Within PBEsol, WMoTi2Se2S2 (P3m1) (2:2 superlattice) is found to have a mass per unit volume of 8.200 g/cc, a mean nearest-neighbour distance of 2.456 Å, an a-axis lattice constant of 3.250 Å, a unit-cell parameter c of 26.45 Å, a Mo–neighbour distance averaged over the 6 closest atoms of 2.517 Å and a W–neighbour distance averaged over the 6 closest atoms of 2.521 Å.